Calculated properties

Within DFT (PBE), B2NAs [R3m] is found to have a formation energy from the elements of 0.03 eV per atom.

BiTaSe4 [Cmmm] was studied in DFT (PBEsol), where its volume per atom equals 27.5 Å^3/atom.